AlWO$_{4}$ in Cmmm, no. 65, boron incorporated on the oxygen sublattice (B$_{\mathrm{O}}$) (next to 1 Al and 2 W), doped with 25% boron by DFT-HSE06 → density of states within about 0.4 eV of the Fermi level 0.051 states/eV per atom
Ti4N3 in I4/mmm by DFT-PBEsol → density of states within about 0.4 eV of the Fermi level 0.527 states/eV per atom, shear modulus (Hill average) 132.1 GPa, Young's modulus (Hill average) 336.8 GPa, elastic constant C11 427.7 GPa, elastic constant C12 201.9 GPa, elastic constant C13 132.7 GPa
Ni$_{6}$Ti$_{5}$Mg in C2/m, no. 12 by rev-vdW-DF2 → density of states within about 0.4 eV of the Fermi level 1.040 states/eV per atom
Sn$_{2}$Ni$_{9}$Sb in P4/mmm, no. 123, gold incorporated on the nickel sublattice (Au$_{\mathrm{Ni}}$) (site 4 of 4), 1-in-36 replacement by DFT-r2SCAN → density of states within about 0.4 eV of the Fermi level 0.599 states/eV per atom